Simulation summary

| Crystal | expt. | Functional | Pugh's ratio B/G | Longitudinal speed of sound [km s⁻¹] | vt [km s⁻¹] | Average sound velocity [km s⁻¹] | Debye temp. [K] | Minimum lattice thermal conductivity [W/mK] |
|---|---|---|---|---|---|---|---|---|
| anatase TiO₂ | TiO2 (rutile, P42/mnm): longitudinal speed of sound = 9.2 km/s (single crystal, 298 K, Hill average from single-crystal constants, Brillouin scattering), transverse speed of sound = 5.14 km/s (polycrystal, Hill average from single-crystal data), Debye temperature = 781 K (from elastic constants, averaged acoustic velocities) | DFT (r2SCAN) | 3.22 | 8.51 | 3.99 | 4.49 | 594 | 1.8 |